V2MnBr6 (C2/m), sheet, 2 layers by LDA (remark: not the ground state) => E_vac − E_F 4.62 eV
V₄AuCuC₂ (No. 187), (112̄0) surface, 4.3-Å-thick slab by PET-OMAD-S (machine-learned potential) => surface energy σ 2.71 J/m²